Calculated properties

According to r2SCAN+rVV10, trigonal BaMg5Sb4 (barium magnesium antimonide) (space group P-3m1, No. 164) has a mean Bader charge (Ba) of 1.31 e, a mean Bader charge (Mg) of 1.56 e and a mean Bader charge (Sb) of -2.28 e.
According to r2SCAN, orthorhombic TiPtSi (titanium platinum silicide) (space group Pnma, No. 62) has an electrons per atom (filled shells, Ti 3d) of 2.9, a band centre from the Fermi level (filled shells, Ti 3d) of -1.98 eV, an electrons per atom (filled shells, Pt 5d) of 8.9, a band centre from the Fermi level (filled shells, Pt 5d) of -4.73 eV, an electrons per atom (filled shells, Si 3p) of 3.1 and a band centre from the Fermi level (filled shells, Si 3p) of -4.28 eV.
At the r2SCAN level, orthorhombic intermetallic BaPtIn4 (space group Pmma, No. 51) shows a nearest neighbours (Pt–In) of 2.64 Å and a nearest neighbours (Ba–Pt) of 3.42 Å.
According to HSE06, monoclinic K5NaH6 (potassium sodium hydride) (space group C2/m, No. 12) has a computed least direct gap of 4.33 eV and a computed band gap with spin-orbit coupling of 4.30 eV.
At the r2SCAN level, Zr3Fe8In (space group R3m) shows a log moment slope with log volume of 1.06 and a hydrostatic bulk modulus of 134 GPa.
According to r2SCAN, TiRh6Al (space group P4/mmm) has a field gradient Vzz (Ti) of -1.08 ×10²¹ V/m², a field gradient's asymmetry (Ti) of 0.00, a quadrupole coupling size (Ti) of 6.46 MHz, a highest NQR line (Ti) of 1.38 MHz, a field gradient Vzz (Al) of 0.17 ×10²¹ V/m² and a field gradient's asymmetry (Al) of 0.00.
At the HSE06 level, monoclinic Li4RhTiO6 (lithium rhodium titanium oxide) (space group C2, No. 5) shows a computed least direct gap of 1.67 eV.
At the r2SCAN level, hexagonal intermetallic Ni3Cu (space group P-6m2, No. 187) shows a nearest neighbours (Ni–Ni) of 2.46 Å and a nearest neighbours (Cu–Cu) of 2.47 Å.